formula & symmetry & system & method & remark & γ_surf [J/m^2] \\
\hline
Ba2ZnN2(101) slab & I4/mmm & - & r2SCAN+rVV10 & - & 0.74 \\
RaPtSi(110) slab & P2_13 & - & r2SCAN & - & 0.78 \\
SmVB4 & Pbam & (010) surface & r2SCAN & - & 2.52 \\
defect chalcopyrite ZnGa2Te4 & I-4 & (100) surface & r2SCAN & - & 0.40 \\
TiPt2H & I-4m2 & (001) surface & r2SCAN & - & 0.79 \\
CaThGe3(100) slab & Pmma & another cut & r2SCAN & - & 0.90 \\
B2 NiGa(110) slab & Pm-3m & no spin & r2SCAN & - & 1.22 \\
PtBe5(211) slab & F-43m & - & r2SCAN+rVV10 & may be polar & 2.61 \\